Calculated properties

Q: What does MGGAC give for SrNiTeO6 [P312]?
A: The electron effective mass m* is 2.44 m0.

Q: What does vdW-DF-cx give for Rb2LaYTe4 [P2/m] (remark: doubtful)?
A: The electron effective mass m* is 0.48 m0.

Q: What does PBEsol give for ordered FrKBr0.5Cl1.5 [Pm]?
A: The electron effective mass m* is 0.37 m0.

Q: What does r2SCAN+SOC give for LuScCF2 [C2/m] (remark: doubtful)?
A: The electron effective mass m* is 0.63 m0.

Q: What does TASK give for La3Tl3S3TeSe2 [Cm]?
A: The electron effective mass m* is 1.08 m0.

Q: What does HSE06 give for Ba2SeF2 [I4/mmm]?
A: The electron effective mass m* is 0.82 m0.

Q: What does rVV10 give for CaMgBiI [R-3m]?
A: The electron effective mass m* is 0.36 m0.

Task: estimate the LDA result for CaMg2Se2S [Imm2].
Answer: electron effective mass m* 0.17 m0

Task: estimate the PBEsol+D3(BJ) result for Bi2S2Se [Immm].
Answer: electron effective mass m* 0.16 m0

Task: estimate the r2SCAN result for ordered In0.5Al0.5GaO3 [Cm].
Answer: electron effective mass m* 0.28 m0

Task: estimate the LDA result for ZrSi2O6 [P-31m].
Answer: electron effective mass m* 0.94 m0

Task: estimate the TM result for Ba3Zn3SbAs2H3 [R3] (remark: doubtful: the cell isn't fully relaxed).
Answer: electron effective mass m* 0.18 m0

Q: What does r2SCAN+D3(BJ) give for BiSbO4 [Cm]?
A: The electron effective mass m* is 1.26 m0.

Q: What does r2SCAN give for Fr2ScInI6 [Fm-3m] (remark: doubtful)?
A: The electron effective mass m* is 2.29 m0.

Q: What does rVV10 give for MgLa2GeO6 [C2/m]?
A: The electron effective mass m* is 0.74 m0.

Q: What does PBEsol+D3(BJ)-ATM+SOC give for Fr2TlInI6 [Fm-3m]?
A: The electron effective mass m* is 0.20 m0.

Task: estimate the PBEsol result for In2TaAsO8 [Cmmm] (remark: doubtful).
Answer: electron effective mass m* 0.38 m0

Task: estimate the PBEsol result for Na3Ba2CaP2As [Amm2].
Answer: electron effective mass m* 0.36 m0

Task: estimate the r2SCAN+D3(BJ) result for Ba2V2O7 [C2/m] (remark: doubtful).
Answer: electron effective mass m* 2.54 m0

Q: What does r2SCAN+D3(BJ) give for Ga2S5 [C2/m]?
A: The electron effective mass m* is 0.35 m0.

Q: What does HISS give for KRb2TlCl6 [R-3]?
A: The electron effective mass m* is 0.84 m0.

Q: What does SOGGA give for KAgZn3S3O [Cm]?
A: The electron effective mass m* is 0.20 m0.

Task: estimate the r2SCAN result for Cs2CdCl3I [I4mm].
Answer: electron effective mass m* 0.50 m0

Task: estimate the mBEEF result for Ga2TeS [R3m].
Answer: electron effective mass m* 0.21 m0